Simulation summary

wurtzite GaN (P63mc), Fe on Ga's site next to interstitial N, charge +2, spin 2, about C1 symmetry, nucleus: Ga with 4 N at 1.93 to 1.97 Å, 3.19 Å from the atom with the most spin by DD-PBE0 on HSE06 geometries (remark: may be spin-contaminated) → e²qQ/h for ⁶⁹Ga 8.22 MHz, spin-up minus spin-down electron count in the atom's Voronoi cell 0.009 electrons